First-principles data

scalar-relativistic ωB97M-V gives a free pair of neutral rubidium and rhodium atoms (lowest electronic state found, relative to the separate atoms) (remark: not checked against measurements) a two-body interaction energy at 0.7 Å separation of 816.6 eV, a two-body interaction energy at 0.8 Å separation of 503.0 eV, a two-body interaction energy at 0.9 Å separation of 307.6 eV, a two-body interaction energy at 1 Å separation of 187.8 eV, a two-body interaction energy at 1.1 Å separation of 116.0 eV and a two-body interaction energy at 1.2 Å separation of 72.35 eV.
scalar-relativistic r2SCAN gives a free pair of neutral krypton and iodine atoms (lowest electronic state found, head-on collision, by centre-of-mass energy) (remark: not checked against measurements) a distance of closest approach at 1 eV of 2.571 angstrom, a distance of closest approach at 3 eV of 2.279 angstrom, a distance of closest approach at 10 eV of 1.926 angstrom, a distance of closest approach at 30 eV of 1.590 angstrom, a distance of closest approach at 100 eV of 1.245 angstrom and a distance of closest approach at 300 eV of 0.951 angstrom.
RPBE//rev-vdW-DF2 gives Nb4C3 in Pm-3m (remark: not checked against measurements; has imaginary modes) a formation enthalpy at 298 K including harmonic vibrational contributions of -0.444 eV per atom.
CCSD(T)//ωB97X-D3(BJ) predicts that the gas-phase dissociative electron attachment e⁻ + RuMe4 → RuMe3⁻ + CH3 (remark: not checked against measurements) has a thermochemical threshold Eth(0 K) of 1.67 eV.
HSE06 gives Hf2CuSi4 in Cmcm (r2SCAN structure, axes c < a < b) a Sharvin conductance per unit area through the (111) plane of 0.349 ×10¹⁵ S/m².
HSE06 on r2SCAN+rVV10 geometries predicts that a 5-layer stack of WS2 in AbA BcB CbC BaB AcA stacking (sites lettered from the bottom, anions in capitals) (remark: not checked against measurements) has a computed VBM–CBM gap of 1.7 eV.
PBEsol + Landauer transport predicts that F interstitial at the asymmetric 70° (10 -6 -4 1)/(8 -6 -2 -9) grain boundary in hcp Ru (site ranked 26 of 79 from the most stable by a learned potential, 0.99 solute atoms per nm²) (remark: the same calculation in r2SCAN missed its lab check on pure metals' clean boundaries; it moved off that site as it relaxed) has a ΔRA relative to the clean boundary of 0.094 fΩ m², a RA of 0.856 fΩ m², a 1 − T̄ for electrons incident from the (10 -6 -4 1) grain (T̄ = mean transmission probability) of 54.6 %, a 1 − T̄ for electrons incident from the (8 -6 -2 -9) grain (T̄ = mean transmission probability) of 60.1 % and a G/A (Landauer) of 0.6697 ×10¹⁵ S/m².
r²SCAN gives Sc substituting for Si at the (110) antiphase boundary in SiC (silicon carbide) in F-43m (after sliding sideways from the ideal structure, charge -1) (remark: not checked against measurements; the reference site may not be converged) a segregation energy at the site closest to the fault plane (negative = bound) of 0.792 eV and a segregation energy at the lowest-energy site near the fault (negative = bound) of -0.488 eV.
GGA-PBEsol gives the band of the torsion of NH2 bonded to Hf (mixed with the motion of the slab's own bonds; one mode per cell) at the reacting site after the step O-HfCl3* + NH3 → O-HfCl2(NH2)* + HCl (earlier: HfCl4 binds at O-H and loses Cl as HCl) on α-cristobalite SiO2(101) surface with 4.9 single silanol groups per nm² (1.6 nm² cell) (remark: not checked against measurements; the product may have lower forms; less sure, as it couples to atoms that were held) an IR intensity per cell from the dynamic dipole normal to the surface of 5.2 km/mol.
rev-vdW-DF2//r2SCAN+rVV10 predicts that the etch step Cl2(g) → Cl (held as an anion, near the surface but with no covalent bond to it) + Cl (on a further Si and a further Si), with the surface's Si-Si parted (the first reaction of Cl2 near the Ge-Si back bond of (*Si)2(*SiCl)GeCl; Ge in place of the reacting Si atom) on Cl-terminated Si(100)-(2×1), one Cl per dimer atom (1.18 nm² cell) (remark: r2SCAN+rVV10 missed its lab check on barriers; another bond may react more easily) has a barrier height measured from the adsorbed state of 0.72 eV, a saddle-point energy relative to the separated reactants of 0.53 eV, a transition-state energy relative to the final state, ETS − EFS of 0.31 eV and an overall barrier (largest rise from any state to a later one) of 0.72 eV.
ωB97M-V/SMD//B3LYP-D4 predicts that the Si(OH)F2-OSiH3 cluster model of SiO2 in the second intermediate state of silicon–oxygen bond scission by H2F3⁻ in water (3 further explicit waters, etchant at 1 mol/L, associative path; at this point: adduct) has a WBI(Si–O_leaving) of 0.68, an IAO charge on the central Si atom of 2.02 e and an IAO partial charge of the leaving oxygen atom of -1.02 e.
rev-vdW-DF2 gives an atomic Zr adlayer on the Si-terminated ZrSi2(021) surface (c < a < b) (0.92 nm² cell) (remark: not checked against measurements; at best metastable in rev-vdW-DF2; lies above a mixture of thinner and denser layers in rev-vdW-DF2) an average formation energy per adsorbate with respect to solid Zr, 2.2 adsorbates/nm² of -0.24 eV.
RPBE ΔSCF on r2SCAN+rVV10 geometries gives a C atom (in C8H13Pt; bonded to H and 2 C, and to Ir of the surface; one of 2 alike) of the adsorbed product of the step Pt(MeCp)Me3 → Pt(MeCp)Me2* + Me* on bare Ir(111) (coverage 0.98 per nm²) (remark: not checked against measurements; the product may have lower forms) a core-level C 1s binding-energy shift (relative to C bonded to H, 2 C and Pt in gaseous Pt(MeCp)Me3, 1.43, 1.43 and 2.33 Å from its heavy neighbours, after adding the adsorbate-free surface's work function) of -0.85 eV.
r2SCAN on HSE06 geometries gives the V_Hf defect in HfSiO4 (hafnium silicate) in I41/amd (charge +1, spin 1/2, about C1 symmetry, nucleus: Hf with 8 O at 2.11 to 2.29 Å, 4.22 Å from the atom with the most spin) (remark: the state is in doubt) a Voronoi atomic spin population ρ of 0.000 electrons.
rev-vdW-DF2//r2SCAN+rVV10 gives the reaction Et2S → C4H9S* + H* (by C-H scission; Et2S = diethyl sulfide) on clean copper (111) surface (0.88 nm² cell) (remark: not checked against measurements) a reaction energy before product desorption, relative to the separated reactants, with the surface annealed of -0.23 eV.
r2SCAN-D4//ωB97X-D3(BJ) gives the TeCl⁺ + NH2 + 2e⁻ channel in electron ionization of gas-phase TeCl(NH2) (remark: not checked against measurements) a thermochemical threshold Eth(0 K) of 11.01 eV.
ωB97M-V//PBE0-D3(BJ) in PySCF gives the gas-phase reaction SnBr4 → SnBr3 + Br a DH_298 (bond dissociation enthalpy) of 279.5 kJ/mol.
harmonic transition-state theory on r2SCAN+rVV10//rev-vdW-DF2 gives the bond scission of adsorbed SiBrN(CH3)2 that gives N(CH3)2* and SiBr* on Si-terminated MoSi2(112) with the tetragonal crystal structure (remark: the same calculation in rev-vdW-DF2 missed its lab check on barriers) a log10 of the forward rate constant in s⁻¹ at 200 °C of 11.9, a log10 of the forward rate constant in s⁻¹ at 300 °C of 12.1 and a log10 of the forward rate constant in s⁻¹ at 400 °C of 12.2.
PBEsol + transition-state theory with r2SCAN vibrations predicts that AuAl in P21/m (0.2 at.% excess Al, cell with β = 92°) (remark: the same calculation in r2SCAN missed its lab check on diffusion in compounds; a lower path may exist) has a Arrhenius activation energy at 300 °C of the net-transport (not tracer) diffusivity of Au (across (001)) of 1.74 eV, a log10 of the net-transport (not tracer) diffusivity of Au in cm²/s at 100 °C (across (001)) of -25.9, a log10 of the net-transport (not tracer) diffusivity of Au in cm²/s at 300 °C (across (001)) of -17.7 and a log10 of the net-transport (not tracer) diffusivity of Au in cm²/s at 400 °C (across (001)) of -15.5.
HSE06 gives the N_i defect in wurtzite gallium nitride (charge +2, spin 1/2, about C1 symmetry, nucleus: N with 4 Ga at 1.88 to 1.96 Å, 3.69 Å from the atom with the most spin) an isotropic ¹⁴N hfcc of 5.29 MHz, an axial part b of the ¹⁴N hyperfine interaction (A∥ = a_iso + 2b) of 1.41 MHz, a ¹⁴N nuclear quadrupole coupling constant of 0.59 MHz, a ηQ of 0.66, a Voronoi atomic spin population ρ of 0.025 electrons and a PAW-sphere s spin population of the atom of 0.002 electrons.
ωB97M-V//ωB97X-D3(BJ) predicts that the gas-phase ion-pair formation e⁻ + Hf(SiMe3)Cl3 → Hf(SiMe3)Cl2⁺ (rearranged) + Cl⁻ + e⁻ (remark: not checked against measurements) has a thermochemical threshold Eth(0 K) of 8.02 eV.
CCSD(T)//ωB97X-D3(BJ) gives the reaction RhCl2Br(g) + e⁻ → RhClBr⁻(g) + Cl(g) (remark: not checked against measurements; a ground state's spin is unsure) a thermochemical threshold Eth(0 K) of -1.29 eV.
GGA-PBEsol predicts that the Σ3 (111)[1-10] symmetric tilt grain boundary in CsCl-type RhAl (remark: not checked against measurements) has a GB energy of 1.710 J/m2.
LAK on r2SCAN geometries predicts that an O atom (bonded to 4 In; 2.78 Å from the defect) at interstitial H (charge +1; as a hydroxyl; nearest metals In at 2.5 Å, In at 2.6 Å, In at 2.7 Å, In at 2.7 Å and In at 2.7 Å) in glassy In2O3 (remark: such values missed their lab check; a learned potential made the glass) has a ¹⁷O quadrupole coupling C_Q (eQV_zz/h) of -2.63 MHz.